Q: What does HSE06 give for an oxygen–indium divacancy in bixbyite indium(III) oxide (space group Ia-3, no. 206) (charge 0, spin 1/2, on the In site with 6 O at a mean 2.19 Å, about C1 symmetry, nucleus: In with 6 O at 2.13 to 2.24 Å, 4.74 Å from the atom with the most spin) (remark: this charge is never the stable one; the isotropic part lacks core polarization)?
A: The smallest-magnitude principal component of the indium-115 hyperfine interaction is -21.8 MHz, the intermediate-magnitude principal value of the ¹¹⁵In hyperfine tensor is -26.5 MHz and the largest-magnitude principal value of the ¹¹⁵In hyperfine tensor is -26.8 MHz.

Task: estimate the DD-r²SCAN result for a pair made of oxygen on the nitrogen site and magnesium on the silicon site in β-silicon nitride (ground-state structure at each charge state q) (remark: not checked against measurements).
Answer: lowest eigenvalue of the elastic dipole tensor in charge state -1, with the Fermi level at the VBM (positive for lattice expansion) 6.6 eV, elastic dipole P<sub>mid</sub> (intermediate eigenvalue, positive for outward expansion of the crystal), charge -1, E<sub>F</sub> = VBM 13.7 eV and highest principal component of the elastic dipole tensor, P<sub>max</sub> (charge state -1, Fermi level at the valence band maximum, positive for expansion of the host) 16.6 eV

Task: estimate the harmonic transition-state theory on RPBE//rev-vdW-DF2 result for SiH<sub>2</sub>CH<sub>3</sub>_ad → SiHCH<sub>3</sub>_ad + H_ad on the (010) facet of ScSi terminated by both Sc and Si (axis lengths c < a < b) (remark: the program warned about an electronic state).
Answer: decadic logarithm of the forward rate coefficient in s⁻¹ at 200 °C 8.8, decadic logarithm of the forward rate coefficient in s⁻¹ at 300 °C 9.4, decadic logarithm of the forward rate coefficient in s⁻¹ at 400 °C 9.9 and log10 of the reverse rate coefficient in s⁻¹ per surface site at 300 °C, for unit coverages of the reacting species 10.2

Q: What does ωB97M-V//ωB97X-D3(BJ) give for the MoO<sub>2</sub>Cl + I channel of gas-phase MoO<sub>2</sub>ClI dissociation (remark: not checked against measurements)?
A: The bond dissociation energy at 0 K is 2.64 eV.